Q: What does DFT (PBEsol) give for Sc at the Zn position (site 1 of 8) in trigonal ZnS (P3m1, no. 156) (substituted fraction x = 1/24) (remark: doubtful: the moment doesn't fit the electron count, so bands are partly filled on this k-mesh)?
A: The net spin magnetisation per cell is 0.875 Bohr magnetons and the maximum local spin moment is 0.447 Bohr magnetons.

Q: What does DFT (PBEsol) give for H at the O position in akimotoite (MgSiO₃) (substituted fraction x = 1/42) (remark: doubtful: the cell isn't fully relaxed)?
A: The net spin magnetisation per cell is 1 Bohr magnetons and the maximum local spin moment is 0.106 Bohr magnetons.

Q: What does r2SCAN+D3(BJ) give for a neutral Cl vacancy in BrCl (Cmcm) (32-atom cell)?
A: The net spin magnetisation per cell is 0.999 Bohr magnetons and the maximum local spin moment is 0.135 Bohr magnetons.

Task: estimate the DFT (r2SCAN) result for Ta at the Np position (next to 4 O and 2 S) in cubic Np₄SO₃ (Pm3̄m, no. 221) (Ta doping level: 25%).
Answer: net spin magnetisation per cell 11.32 Bohr magnetons and maximum local spin moment 3.875 Bohr magnetons